Computed values

Task: estimate the AM05 result for Ga_Zn in Zn2Au2LaBa (space group P-3m1) (25% Ga substitution).
Answer: density of states N(E) averaged over approximately EF ± 0.4 eV 0.708 states/eV per atom

Q: What does r2SCAN give for YB2C (space group Pbam)?
A: The density of states N(E) averaged over approximately EF ± 0.4 eV is 0.193 states/eV per atom.

Q: What does PBEsol give for ZnCo2Zr3 (space group P4/mmm)?
A: The density of states N(E) averaged over approximately EF ± 0.4 eV is 0.928 states/eV per atom.

Q: What does PBEsol give for Sn3AuCa3Ge2 (space group P31m)?
A: The density of states N(E) averaged over approximately EF ± 0.4 eV is 0.402 states/eV per atom.

Q: What does r²SCAN+rVV10 give for NiFeZr4 (space group I422)?
A: The density of states N(E) averaged over approximately EF ± 0.4 eV is 1.038 states/eV per atom.

Q: What does LDA give for neutral V_Y (site 4 of 4) in Y8C4Bi (space group C2/m) (calculated in a cell of 26 atoms)?
A: The density of states N(E) averaged over approximately EF ± 0.4 eV is 0.664 states/eV per atom.

Task: estimate the HSE06 result for neutral Pd_Cu in CuPd6Nb (space group P4/mmm) (calculated in a cell of 32 atoms).
Answer: density of states N(E) averaged over approximately EF ± 0.4 eV 0.500 states/eV per atom

Task: estimate the r²SCAN+D3(BJ) result for P_S (site 1 of 5) in V2W2S5Se3 (space group P3m1) (20% P substitution).
Answer: density of states N(E) averaged over approximately EF ± 0.4 eV 0.256 states/eV per atom, spin polarisation of the electronic states near the Fermi level 8.43 %, net spin magnetisation per cell 1.205 μ_B and max. atomic spin moment ms 0.990 μ_B